First-principles data

compound, space group, measured, functional, result
Ca10V6O25, #174, -, DFT-r2SCAN, band gap pressure coefficient -6.3 meV/GPa; theoretical slope of E_g versus the natural logarithm of volume 0.37 eV; theoretical change in the smallest direct energy gap per unit volumetric strain 0.29 eV; modulus of hydrostatic compression 58.4 GPa
K6Co2O7, #14, -, r²SCAN+U, band gap pressure coefficient -15.1 meV/GPa; theoretical slope of E_g versus the natural logarithm of volume 0.58 eV; theoretical change in the smallest direct energy gap per unit volumetric strain 0.64 eV; volume scaling exponent of the magnetic moment 0.05; modulus of hydrostatic compression 38.5 GPa
BaCaFe4O7, #9, -, r²SCAN+U, band gap pressure coefficient -8.0 meV/GPa; theoretical slope of E_g versus the natural logarithm of volume 0.80 eV; theoretical change in the smallest direct energy gap per unit volumetric strain 0.80 eV; volume scaling exponent of the magnetic moment 0.11; modulus of hydrostatic compression 99.7 GPa
cubic perovskite PbTiO3, -, "PbTiO3 (tetragonal perovskite, P4mm): bulk modulus = 85.7 GPa (X-ray diffraction)", DFT-r2SCAN, band gap pressure coefficient -6.2 meV/GPa; theoretical slope of E_g versus the natural logarithm of volume 1.20 eV; theoretical change in the smallest direct energy gap per unit volumetric strain 1.26 eV; modulus of hydrostatic compression 193 GPa
BaBi6O4(AsO4)4, #2, -, DFT-r2SCAN, band gap pressure coefficient 38.4 meV/GPa; theoretical slope of E_g versus the natural logarithm of volume -2.05 eV; theoretical change in the smallest direct energy gap per unit volumetric strain -2.43 eV; modulus of hydrostatic compression 53.4 GPa
Sb6O7(SO4)2, #37, -, DFT-r2SCAN, band gap pressure coefficient 28.9 meV/GPa; theoretical slope of E_g versus the natural logarithm of volume -1.19 eV; modulus of hydrostatic compression 41.3 GPa
CuMnGaS4, P4122, -, DFT-r2SCAN, band gap pressure coefficient 21.4 meV/GPa; theoretical slope of E_g versus the natural logarithm of volume -1.97 eV; theoretical change in the smallest direct energy gap per unit volumetric strain -1.54 eV; volume scaling exponent of the magnetic moment 0.98; modulus of hydrostatic compression 91.7 GPa
RbCuH2, #70, -, DFT-r2SCAN, band gap pressure coefficient 38.4 meV/GPa; theoretical slope of E_g versus the natural logarithm of volume -0.82 eV; theoretical change in the smallest direct energy gap per unit volumetric strain -0.84 eV; modulus of hydrostatic compression 21.4 GPa
(NH4)2Mg3(SO4)3(OH)2·2H2O, #36, -, r²SCAN+rVV10, band gap pressure coefficient 105 meV/GPa; theoretical slope of E_g versus the natural logarithm of volume -5.51 eV; theoretical change in the smallest direct energy gap per unit volumetric strain -5.51 eV; modulus of hydrostatic compression 52.4 GPa
Li2MnF5, #15, -, r²SCAN+U, band gap pressure coefficient -26.8 meV/GPa; theoretical slope of E_g versus the natural logarithm of volume 1.48 eV; theoretical change in the smallest direct energy gap per unit volumetric strain 1.32 eV; volume scaling exponent of the magnetic moment 0.06; modulus of hydrostatic compression 55.3 GPa
SrTi(BO3)2, #148, -, DFT-r2SCAN, band gap pressure coefficient 25.6 meV/GPa; theoretical slope of E_g versus the natural logarithm of volume -2.76 eV; theoretical change in the smallest direct energy gap per unit volumetric strain -2.37 eV; modulus of hydrostatic compression 108 GPa
Sr2AgBiS4, #10, -, r²SCAN+rVV10, band gap pressure coefficient 0.0 meV/GPa; theoretical slope of E_g versus the natural logarithm of volume 0.00 eV; theoretical change in the smallest direct energy gap per unit volumetric strain 0.00 eV; modulus of hydrostatic compression 61.9 GPa
CH4N6, P21/c, -, r²SCAN+rVV10, band gap pressure coefficient -80.8 meV/GPa; theoretical slope of E_g versus the natural logarithm of volume 1.43 eV; theoretical change in the smallest direct energy gap per unit volumetric strain 1.78 eV; modulus of hydrostatic compression 17.7 GPa
CuRhGeS4, #74, -, DFT-r2SCAN, band gap pressure coefficient 6.9 meV/GPa; theoretical slope of E_g versus the natural logarithm of volume -0.73 eV; theoretical change in the smallest direct energy gap per unit volumetric strain -0.99 eV; modulus of hydrostatic compression 106 GPa
Cu2Ga2TeS3, #5, -, DFT-r2SCAN, band gap pressure coefficient 55.0 meV/GPa; theoretical slope of E_g versus the natural logarithm of volume -4.12 eV; theoretical change in the smallest direct energy gap per unit volumetric strain -4.12 eV; modulus of hydrostatic compression 74.9 GPa
CrF2, #14, -, r²SCAN+U, band gap pressure coefficient -54.9 meV/GPa; theoretical slope of E_g versus the natural logarithm of volume 3.52 eV; theoretical change in the smallest direct energy gap per unit volumetric strain 3.61 eV; volume scaling exponent of the magnetic moment 0.03; modulus of hydrostatic compression 64.2 GPa